{"compound": "SbGaSe2Te", "space_group": "R3m", "system": "sheet, 3 layers", "method": "PBE+D3(BJ)", "remark": "doubtful", "vacuum work function [eV]": 4.15}
{"compound": "Pb", "system": "(0001)-oriented film, ≈12 Å thick, Pb → Cd substitution at the outermost Pb sites", "method": "MS2", "vacuum work function [eV]": 3.87}